Calculated properties

With r²SCAN, we obtain for Zn₄B₆O₁₂Te (I-43m) an average self-force constant of Zn of 182 N/m, an average self-force constant of B of 465 N/m, an average self-force constant of O of 388 N/m and an average self-force constant of Te of 182 N/m. With r²SCAN, we obtain for α-CaAlF₅ (C2/c) an average self-force constant of Ca of 158 N/m, an average self-force constant of Al of 395 N/m and an average self-force constant of F of 144 N/m. Calculations on RbLuO₂ (R-3m) with r²SCAN yield an average self-force constant of Rb of 60 N/m, an average self-force constant of Lu of 228 N/m and an average self-force constant of O of 135 N/m. With r²SCAN, we obtain for LaCrOS₂ (Pnma) an average self-force constant of La of 160 N/m, an average self-force constant of Cr of 208 N/m, an average self-force constant of O of 169 N/m and an average self-force constant of S of 120 N/m. With r²SCAN+U, we obtain for MnIn(BO3)2 (P-1) an average self-force constant of Mn of 311 N/m, an average self-force constant of In of 251 N/m, an average self-force constant of B of 609 N/m and an average self-force constant of O of 337 N/m. With r²SCAN+rVV10, we obtain for Ba₄Fe₂S₄I₅ (I4/m) an average self-force constant of Ba of 52 N/m, an average self-force constant of Fe of 204 N/m, an average self-force constant of S of 122 N/m and an average self-force constant of I of 36 N/m. Calculations on DyCoSn₂ (P-1) with r²SCAN yield an average self-force constant of Dy of 76 N/m, an average self-force constant of Co of 121 N/m and an average self-force constant of Sn of 130 N/m. With r²SCAN, we obtain for La₂O₂(CN₂) (P-3m1) an average self-force constant of La of 201 N/m, an average self-force constant of C of 847 N/m, an average self-force constant of O of 134 N/m and an average self-force constant of N of 470 N/m. With r²SCAN, we obtain for KZn₄Sb₃O₁₂ (R3) an average self-force constant of K of 44 N/m, an average self-force constant of Zn of 171 N/m, an average self-force constant of Sb of 583 N/m and an average self-force constant of O of 231 N/m. Calculations on Ag₂Mg₃F₈ (C2/m) with r²SCAN yield an average self-force constant of Ag of 59 N/m, an average self-force constant of Mg of 201 N/m and an average self-force constant of F of 109 N/m. Calculations on Ni₃S₄ (Fd-3m) with r²SCAN yield an average self-force constant of Ni of 182 N/m and an average self-force constant of S of 166 N/m. With r²SCAN, we obtain for Y₆CrSi₂S₁₄ (P1) an average self-force constant of Y of 115 N/m, an average self-force constant of Cr of 114 N/m, an average self-force constant of Si of 314 N/m and an average self-force constant of S of 135 N/m. Calculations on TiV₂O₇ (Pa-3) with r²SCAN yield an average self-force constant of Ti of 280 N/m, an average self-force constant of V of 767 N/m and an average self-force constant of O of 238 N/m. Calculations on Ba₂RhO₄ (I4₁/acd) with r²SCAN yield an average self-force constant of Ba of 109 N/m, an average self-force constant of Rh of 394 N/m and an average self-force constant of O of 118 N/m. Calculations on monoclinic LaPO₄ with r²SCAN yield an average self-force constant of La of 185 N/m, an average self-force constant of P of 1004 N/m and an average self-force constant of O of 324 N/m. With r²SCAN, we obtain for Ba₂Ru₃O₈ (C2/m) an average self-force constant of Ba of 106 N/m, an average self-force constant of Ru of 457 N/m and an average self-force constant of O of 182 N/m.